When MoO3 (Pnma) is measured, the density is 4.7 g/cm³ (298 K). DFT (r2SCAN) predicts that monoclinic beta-MoO3 has a shear modulus of elasticity of 39.7 GPa, a Young's modulus of 84.5 GPa, a Poisson ratio of 0.06, a mass density of 4.39 g/cm3, a K of 24.8 GPa and a universal anisotropy of 2.0.
r2SCAN+rVV10 shifted to the HSE06 gap predicts that CsRb3Au6S5 (P31m) has an energy at which direct absorption first reaches 1 per micrometre of 3.22 eV, a computed absorption onset energy minus bandgap of 0.22 eV, an energy at which direct absorption first reaches 10 per micrometre of 3.76 eV, a 589 nm absorption coefficient due to k-conserving transitions of 0.00 per μm and a η_max of an ideal 0.5 μm thick solar cell (direct transitions only) of 2.7 %.
DFT (r2SCAN) gives Li2AgCl3 (Fdd2, #43) an average net Bader charge per Li atom of 0.90 e, an average net Bader charge per Ag atom of 0.58 e and an average net Bader charge per Cl atom of -0.79 e.
DFT (r2SCAN) gives Na2PtS2 (Cmc21, #36) a bulk modulus of 45 GPa.